| formula | space group | case | functional | remark | result |
|---|---|---|---|---|---|
| alpha-Al₂O₃ | R3̄c | Bi on the Al site, charge -1, spin 1/2, about C3 symmetry, nucleus: Al with 6 O at 1.85 to 2.00 Å, 4.65 Å from the atom with the most spin, mean of 3 alike | HSE06 hybrid DFT | - | quadrupole coupling eQVzz/h of ²⁷Al 2.75 MHz; field-gradient asymmetry η 0.35; net spin on the atom (in its Voronoi cell) 0.003 electrons; net s spin on the atom (in its PAW sphere) 0.001 electrons; net p spin on the atom (in its PAW sphere) 0.001 electrons |
| wurtzite AlN | P63mc | Ru on Al's site, charge -1, spin 1, about C3v symmetry, nucleus: Al with 4 N at 1.82 to 1.90 Å, 3.15 Å from the atom with the most spin, mean of 6 alike | HSE06 hybrid DFT | the ground state is unsure | quadrupole coupling eQVzz/h of ²⁷Al -5.55 MHz; field-gradient asymmetry η 0.15; net spin on the atom (in its Voronoi cell) 0.020 electrons; net s spin on the atom (in its PAW sphere) 0.001 electrons; net p spin on the atom (in its PAW sphere) 0.002 electrons; net d spin on the atom (in its PAW sphere) 0.005 electrons |